Computed values

Q: What does DFT (PBEsol) give for VPd$_3$ (No. 69) (+2% biaxial (001) strain at constant perpendicular cell length) (remark: doubtful)?
A: The strain energy per atom is 15.15 meV/atom.

Task: estimate the DFT (PBEsol) result for MgCd$_2$Hg$_2$Te$_5$ (No. 119) (-2% [001] uniaxial strain).
Answer: strain energy per atom 0.916 meV/atom and σ (uniaxial, tension positive) -0.410 GPa

Q: What does EAM (force field) give for FePt$_3$ (No. 139) (+1.5% biaxial (001) strain at constant perpendicular cell length)?
A: The strain energy per atom is 11.48 meV/atom and the mean in-plane stress σ$_∥$ (positive = tensile) is 8.584 GPa.

Q: What does r2SCAN meta-GGA give for HfSi$_5$N$_8$ (No. 82) (+3% biaxial (001) strain at constant perpendicular cell length)?
A: The strain energy per atom is 30.98 meV/atom and the mean in-plane stress σ$_∥$ (positive = tensile) is 15.30 GPa.

Task: estimate the PET-OMat-S (machine-learned potential) result for spinel MgTi$_2$O$_4$ ((111) in-plane biaxial strain of -2.4%).
Answer: strain energy per atom 9.811 meV/atom and mean in-plane stress σ$_∥$ (positive = tensile) -6.006 GPa

Task: estimate the PET-MAD-S 1.6 (machine-learned potential) result for orthorhombic ZnGeN$_2$ (No. 33) (+2% [001] uniaxial strain).
Answer: strain energy per atom 4.716 meV/atom and σ (uniaxial, tension positive) 6.730 GPa

Q: What does SevenNet-l3i5 (machine-learned potential) give for NaHCl$_2$ (No. 58) (+1.5% [010] uniaxial strain)?
A: The strain energy per atom is 0.225 meV/atom and the σ (uniaxial, tension positive) is 0.227 GPa.

Q: What does DFT (PBEsol) give for Fr$_2$ZnCdAs$_2$ (No. 187) ((0001) in-plane biaxial strain of +0.5%)?
A: The strain energy per atom is 0.438 meV/atom and the mean in-plane stress σ$_∥$ (positive = tensile) is 0.446 GPa.

Task: estimate the non-SCC DFTB (tight binding) result for alpha-quartz SiO2 (P3221) (+4.5% shear strain between [0001] and [11-20]).
Answer: strain energy per atom 3.584 meV/atom and shear stress τ 2.010 GPa

Q: What does PET-MAD-S 1.6 (machine-learned potential) give for Au$_3$Cu (No. 221) (+2% biaxial (111) strain at constant perpendicular cell length)?
A: The strain energy per atom is 9.924 meV/atom and the mean in-plane stress σ$_∥$ (positive = tensile) is 4.723 GPa.

Task: estimate the CHGNet 0.3.0 (machine-learned potential) result for NaRuBiSbO$_6$ (No. 146) ((0001) in-plane biaxial strain of -1.2%).
Answer: strain energy per atom 1.656 meV/atom and mean in-plane stress σ$_∥$ (positive = tensile) -1.490 GPa

Task: estimate the SevenNet-l3i5+D3(BJ) (machine-learned potential) result for In$_2$GaSe$_2$S (No. 156) ([1-100]–[0001] shear strain: +3.6%).
Answer: strain energy per atom 0.752 meV/atom and shear stress τ 0.256 GPa

Q: What does EAM (force field) give for NiAu$_8$ (No. 139) (-1% [100] uniaxial strain)?
A: The strain energy per atom is 0.512 meV/atom and the σ (uniaxial, tension positive) is -1.024 GPa.

Task: estimate the rev-vdW-DF2 result for Ga$_7$AlSe$_5$S$_3$ (No. 156) ((0001) in-plane biaxial strain of +1.5%).
Answer: strain energy per atom 3.271 meV/atom and mean in-plane stress σ$_∥$ (positive = tensile) 1.623 GPa

Q: What does PET-OMAD-S (machine-learned potential) give for Ge$_4$SeTe$_3$ (No. 8) (-3.6% biaxial (001) strain at constant perpendicular cell length)?
A: The strain energy per atom is 19.69 meV/atom and the mean in-plane stress σ$_∥$ (positive = tensile) is -3.735 GPa.

Q: What does DFT (PBEsol) give for Pd7In (I4/mmm) (-3% uniaxial strain along [001]) (remark: doubtful)?
A: The strain energy per atom is 3.609 meV/atom.

Task: estimate the r2SCAN meta-GGA result for K$_2$PbCl$_4$ (No. 12) ((001) in-plane biaxial strain of -1.6%).
Answer: strain energy per atom 1.817 meV/atom and mean in-plane stress σ$_∥$ (positive = tensile) -0.480 GPa

Q: What does mBEEF give for KC$_2$N$_2$I (No. 12) (-1% [010] uniaxial strain)?
A: The strain energy per atom is 0.145 meV/atom and the σ (uniaxial, tension positive) is -0.095 GPa.

Task: estimate the vdW-DF2 result for orthorhombic GeS ([100]–[010] shear strain: +3.6%).
Answer: strain energy per atom 0.620 meV/atom and shear stress τ 0.225 GPa

Q: What does PET-MAD-S 1.6 (machine-learned potential) give for TiSn3S7Se (R3m) (-1% uniaxial strain along [0001])?
A: The strain energy per atom is 0.675 meV/atom and the σ (uniaxial, tension positive) is -0.907 GPa.

Task: estimate the MACE-MPA-0 (machine-learned potential) result for Sc$_2$CoAs (No. 38) ((010) in-plane biaxial strain of -1.2%).
Answer: strain energy per atom 2.628 meV/atom and mean in-plane stress σ$_∥$ (positive = tensile) -2.014 GPa

Q: What does EAM (force field) give for Fe2Pd3Ni3 (Pmmm) (-2% biaxial strain in the (001) plane)?
A: The strain energy per atom is 4.642 meV/atom and the mean in-plane stress σ$_∥$ (positive = tensile) is -3.123 GPa.

Q: What does SevenNet-l3i5 (machine-learned potential) give for Sc7Ni2Te2 (Imm2) (+3% uniaxial strain along [100])?
A: The strain energy per atom is 2.602 meV/atom and the σ (uniaxial, tension positive) is 1.297 GPa.

Task: estimate the MACE-MPA-0 (machine-learned potential) result for Fe$_5$Pt$_4$Ni (No. 47) (+3.6% biaxial (001) strain at constant perpendicular cell length).
Answer: strain energy per atom 45.38 meV/atom and mean in-plane stress σ$_∥$ (positive = tensile) 14.03 GPa

Task: estimate the r2SCAN meta-GGA result for Cd2K2STeSe (#8) (ε_biax = -1.5% in the (001) plane).
Answer: strain energy per atom 1.860 meV/atom and mean in-plane stress σ$_∥$ (positive = tensile) -0.552 GPa

Q: What does MACE-MPA-0 (machine-learned potential) give for AlGaP$_2$Te$_4$Se$_4$ (No. 1) (+0.5% [100] uniaxial strain)?
A: The strain energy per atom is 0.072 meV/atom and the σ (uniaxial, tension positive) is 0.146 GPa.

Task: estimate the PET-OMat-S (machine-learned potential) result for NiAg$_5$In$_4$ (No. 12) ((001) in-plane biaxial strain of +1.2%).
Answer: strain energy per atom 1.484 meV/atom and mean in-plane stress σ$_∥$ (positive = tensile) 0.933 GPa

Task: estimate the r2SCAN meta-GGA result for hexagonal La$_2$O$_2$S (-1% [1-100] uniaxial strain).
Answer: strain energy per atom 0.821 meV/atom and σ (uniaxial, tension positive) -1.236 GPa

Task: estimate the SevenNet-l3i5 (machine-learned potential) result for Ce$_2$CuRuSi$_2$ (No. 115) (+1.5% biaxial (001) strain at constant perpendicular cell length).
Answer: strain energy per atom 5.993 meV/atom and mean in-plane stress σ$_∥$ (positive = tensile) 3.201 GPa

Task: estimate the DFT (PBEsol) result for HgZnSSe (No. 160) (+3% biaxial (0001) strain at constant perpendicular cell length).
Answer: strain energy per atom 15.28 meV/atom and mean in-plane stress σ$_∥$ (positive = tensile) 3.337 GPa

Q: What does GFN1-xTB (tight binding) give for In$_5$CN$_4$ (No. 87) ((110) in-plane biaxial strain of +0.75%)?
A: The strain energy per atom is 1.277 meV/atom and the mean in-plane stress σ$_∥$ (positive = tensile) is 1.805 GPa.

Q: What does MACE-MPA-0 (machine-learned potential) give for Al2PAs (Pmn21) (+1.2% uniaxial strain along [010])?
A: The strain energy per atom is 1.035 meV/atom and the σ (uniaxial, tension positive) is 1.270 GPa.